Calculated properties

clean (001)-oriented monoclinic HfO2 surface, surface Hf atom (bonded to 4 O, and to 2 Cl of the adsorbate; 0.8 Å below the adsorbate-free surface's top heavy atom) beside intact adsorbed ZrCl4, coverage 0.95 per nm² / PBEsol ΔSCF on r²SCAN+rVV10 geometries (remark: its lab check passed, but had no case like this; the surface is metastable, as it has a lower form; partly dissociated, with a bond stretched by over 18%; its calibration, in a metal, may not carry over; a bond of the surface opens; less sure for a transition metal in a compound) / core-level Hf 4f7/2 binding energy (from the vacuum level of the adsorbate-free surface, calibrated to one measured line) 22.04 eV